Simulation summary

SrCa3Sb4S8F4 in P1, wavelength: 2090 by crystal optics for second-harmonic generation (r²SCAN+rVV10's bands, shifted to HSE06's gap) -> SHG walk-off angle (best PM direction, 2090 nm fundamental) 12.6 deg, Δn at 2090 nm 0.806, shortest phase-matched second-harmonic wavelength 802 nm